Simulation summary

r2SCAN+rVV10 run on Zr3CoPtNiAl3 [P-6] finished: density of states within about 0.2 eV of the Fermi level = 0.430 states/eV per atom
DFT (PBEsol) run on Mg-Pd-Au-Ga compound Mg3Pd2AuGa3 [P-62m] finished: energy of formation = -0.5 eV per atom
PET-OMat-S (machine-learned potential) run on Ru-Al compound RuAl5 [P-3m1] finished: lowest optical phonon at the zone centre (negative if imaginary) = 60.61 cm⁻¹
DFT-LDA run on lanthanum gold sulfide LaAuS2 [R-3m] finished: computed band gap = 2.0 eV